Calculated properties

Crystal; Symmetry; System; Theory; Remark; Result
monoclinic HfO2; P21/c; Hg on Hf's site, net spin 0 μB at charge 0 and 1 μB at charge -1; HISS; "a lower electronic state was found; the carrier changes its orbital on the way; one vibration describes it poorly; from an extrapolated curve; such barriers missed their lab check, and real ones can be far lower"; height of the crossing point above the initial-state minimum in the configuration coordinate diagram, electron capture at q = 0 0.00 eV
monoclinic gallium oxide; -; nickel replacing gallium, Ga site with O coordination number 6 and average bond distance 2.00 Å, supercell moment 1 μB for charge 0, 2 μB for charge -1; HSE06 hybrid DFT; "a lower electronic state was found; the host also self-traps holes; from an extrapolated curve; such barriers missed their lab check, and real ones can be far lower"; classical barrier for hole capture at charge state -1 (configuration-coordinate diagram) 0.12 eV
gallium nitride (GaN); -; silicon replacing nitrogen, total spin moment of 1 μB in the 0 charge state and 0 μB in the -1 charge state; r2SCAN meta-GGA; "from an extrapolated curve; such barriers missed their lab check, and real ones can be far lower"; classical barrier for hole capture at charge state -1 (configuration-coordinate diagram) 0.44 eV
α-quartz SiO2; P3221; interstitial H, net spin 1 μB at charge 0 and 0 μB at charge -1; HSE06 hybrid DFT; "one charge is never the lowest (negative U); one vibration describes it poorly; such barriers missed their lab check, and real ones can be far lower"; "height of the crossing point above the initial-state minimum in the configuration coordinate diagram, electron capture at q = 0 0.07 eV; E_b (Marcus), electron capture, q = 0 0.02 eV; hole capture barrier from Marcus theory (initial charge state -1) 0.40 eV"